Simulation summary

According to DFT-r2SCAN, Ni5Zn2GeB2 [P4/mbm] has an absorption cross section per unit volume of a small sphere in water from 400 to 700 nm of 21 μm²/μm³ and an absorption cross section per unit volume of a small sphere in water from 700 to 1350 nm of 5.8 μm²/μm³.

At the DFT-r2SCAN level, Ag₃PdBa₃ [C2/m] shows a palladium electric field gradient (Vzz) of 7.58 ×10²¹ V/m², a Pd quadrupolar asymmetry parameter ηQ of 0.47, a modulus of the palladium nuclear quadrupole coupling e²Qq/h of 121 MHz and a highest-frequency Pd NQR line of 34.9 MHz.

At the DFT-r2SCAN level, AuMg₂Sc [Cmcm] shows an intraband plasma frequency of 3.93 eV, a root mean square (RMS) electron velocity on the Fermi surface of 4.40 ×10⁵ m/s, a ρλ of 15.0 ×10⁻¹⁶ Ω m², a smallest intraband plasma frequency of 3.81 eV, a max. plasma freq. of 4.00 eV and a ρλ along the most favorable axis of 14.6 ×10⁻¹⁶ Ω m².

According to DFT-HSE06, ZrCsSe₂F [P2₁/m] has a calculated direct gap Eg^dir of 2.08 eV and a calculated Eg^SOC of 1.98 eV.

At the DFT-r2SCAN level, Zr2CuB2 [Cmmm] shows a real part of the dielectric function at 633 nm of 3.2 and an imaginary part of the dielectric function at 633 nm of 13.

According to DFT-r2SCAN, ZnFe₄ [Fmmm] has an intraband plasma frequency of 6.18 eV, a root mean square (RMS) electron velocity on the Fermi surface of 5.80 ×10⁵ m/s, a ρλ of 9.23 ×10⁻¹⁶ Ω m², a smallest intraband plasma frequency of 5.29 eV, a max. plasma freq. of 6.78 eV and a ρλ along the most favorable axis of 6.69 ×10⁻¹⁶ Ω m².

At the DFT-r2SCAN level, Zn₄AuSr₅ [P4/mmm] shows an elastic shear modulus of 18.4 GPa, a modulus of elasticity in tension of 46.1 GPa, a Poisson ratio of 0.25, a ρ of 5.15 g/cm^3, a B of 30.9 GPa and an elastic anisotropy (universal index) of 0.06.

According to DFT-r2SCAN, KAmHP3O10 [P-1] has a net magnetization of 0.38 μB/atom.